We ran HSE06 hybrid DFT on the (001) surface of WPd4 (I4/m) (9.6 Å film) and found that its WF is 4.87 eV.